Simulation summary

* amorphous Si2N2O with 1.7 NH2, 3.4 OH and 3.4 NH per nm², etch step (*O)SiF3 + HCl(g) → *OH + SiClF3(g) (HCl breaking the last Si-O back bond; once the site has reacted with 2 HF; the site also has a dative bond to *NH2), at the Si that starts bonded to F at 1.64, F at 1.64, F at 1.67, N at 1.75 and O at 1.77 Å, whose 1.77 Å bond breaks, 1.18 nm² cell: r2SCAN+rVV10 (remark: one patch of a glass that a learned potential made; one site of one small amorphous model; the reference surface relaxed to a lower form; the surface is metastable, as it has a lower form) charge q on the reacting Si at the TS geometry by Hirshfeld partitioning 0.50 e, charge q on the reacting N at the TS geometry by Hirshfeld partitioning -0.31 e, charge q on the reacting Cl at the TS geometry by Hirshfeld partitioning -0.06 e, charge q on the reacting H at the TS geometry by Hirshfeld partitioning 0.07 e